Calculated properties

Al on Si's site next to interstitial H in alpha-quartz SiO2 [P3221] (charge +1, spin 1/2, about C1 symmetry, nucleus: O with 2 Si at 1.60 to 1.63 Å, 2.54 Å from the atom with the most spin) was studied in HSE06 (remark: HSE06, which gave the structure, may spread the hole too far), where its l = 1 component of the spin population in the atom's PAW sphere equals 0.079 electrons.